Calculated properties

When orthorhombic BeKP in Pnma, #62 is calculated with r2SCAN meta-GGA, the Pugh ratio (K/G) is 1.93, the longitudinal sound velocity v_L is 5.13 km/s, the S-wave velocity V_S is 2.84 km/s, the average elastic wave velocity v_m is 3.17 km/s, the θ_D is 333 K and the minimum lattice thermal conductivity κ_min is 0.75 W/m-K.

We ran r2SCAN meta-GGA on tetragonal MnSiTb in P4/nmm, #129 (remark: metallic, and in good metals electrons carry most of the heat) and found that its Pugh ratio (K/G) is 1.34, its longitudinal sound velocity v_L is 4.98 km/s, its S-wave velocity V_S is 3.05 km/s, its average elastic wave velocity v_m is 3.36 km/s, its θ_D is 373 K and its minimum lattice thermal conductivity κ_min is 0.85 W/m-K.

We ran r2SCAN meta-GGA on monoclinic Ag2CuIn4 in C2/m, #12 (remark: metallic, and in good metals electrons carry most of the heat) and found that its Pugh ratio (K/G) is 3.50, its longitudinal sound velocity v_L is 3.34 km/s, its S-wave velocity V_S is 1.52 km/s, its average elastic wave velocity v_m is 1.71 km/s, its θ_D is 185 K and its minimum lattice thermal conductivity κ_min is 0.47 W/m-K.

We ran r2SCAN+U on rhombohedral BaF6Mn in R-3, #148 and found that its Pugh ratio (K/G) is 2.81, its longitudinal sound velocity v_L is 2.87 km/s, its S-wave velocity V_S is 1.41 km/s, its average elastic wave velocity v_m is 1.58 km/s, its θ_D is 193 K and its minimum lattice thermal conductivity κ_min is 0.53 W/m-K.

We ran r2SCAN meta-GGA on cubic Ba2O6RuZr in Fm-3m, #225 and found that its Pugh ratio (K/G) is 1.90, its longitudinal sound velocity v_L is 6.59 km/s, its S-wave velocity V_S is 3.67 km/s, its average elastic wave velocity v_m is 4.08 km/s, its θ_D is 507 K and its minimum lattice thermal conductivity κ_min is 1.3 W/m-K.

When ScAuIn in P-62m is calculated with r2SCAN meta-GGA (remark: metallic, and in good metals electrons carry most of the heat), the Pugh ratio (K/G) is 1.90, the longitudinal sound velocity v_L is 4.28 km/s, the S-wave velocity V_S is 2.38 km/s, the average elastic wave velocity v_m is 2.65 km/s, the θ_D is 289 K and the minimum lattice thermal conductivity κ_min is 0.67 W/m-K.

When monoclinic Rb2S7Sb4 in P21/c, #14 is calculated with r2SCAN+rVV10, the Pugh ratio (K/G) is 1.70, the longitudinal sound velocity v_L is 3.12 km/s, the S-wave velocity V_S is 1.79 km/s, the average elastic wave velocity v_m is 1.99 km/s, the θ_D is 195 K and the minimum lattice thermal conductivity κ_min is 0.40 W/m-K.

We ran r2SCAN meta-GGA on tetragonal AgCa5Mg4 in P4/mmm, #123 (remark: metallic, and in good metals electrons carry most of the heat) and found that its Pugh ratio (K/G) is 2.02, its longitudinal sound velocity v_L is 4.59 km/s, its S-wave velocity V_S is 2.51 km/s, its average elastic wave velocity v_m is 2.80 km/s, its θ_D is 268 K and its minimum lattice thermal conductivity κ_min is 0.55 W/m-K.

When monoclinic Co2Hf3Sc2 in C2/m, #12 is calculated with r2SCAN meta-GGA (remark: metallic, and in good metals electrons carry most of the heat), the Pugh ratio (K/G) is 2.00, the longitudinal sound velocity v_L is 4.24 km/s, the S-wave velocity V_S is 2.32 km/s, the average elastic wave velocity v_m is 2.59 km/s, the θ_D is 287 K and the minimum lattice thermal conductivity κ_min is 0.69 W/m-K.

We ran r2SCAN+U on VPO4 in Pnma and found that its Pugh ratio (K/G) is 1.20, its longitudinal sound velocity v_L is 6.35 km/s, its S-wave velocity V_S is 3.99 km/s, its average elastic wave velocity v_m is 4.39 km/s, its θ_D is 576 K and its minimum lattice thermal conductivity κ_min is 1.5 W/m-K.

When monoclinic AuCuS4 in P2/c, #13 is calculated with r2SCAN meta-GGA, the Pugh ratio (K/G) is 1.74, the longitudinal sound velocity v_L is 4.09 km/s, the S-wave velocity V_S is 2.33 km/s, the average elastic wave velocity v_m is 2.59 km/s, the θ_D is 289 K and the minimum lattice thermal conductivity κ_min is 0.68 W/m-K.

When hexagonal As2CoHf3Ti3 in P-62m, #189 is calculated with r2SCAN meta-GGA (remark: metallic, and in good metals electrons carry most of the heat), the Pugh ratio (K/G) is 1.77, the longitudinal sound velocity v_L is 5.24 km/s, the S-wave velocity V_S is 2.98 km/s, the average elastic wave velocity v_m is 3.31 km/s, the θ_D is 383 K and the minimum lattice thermal conductivity κ_min is 0.94 W/m-K.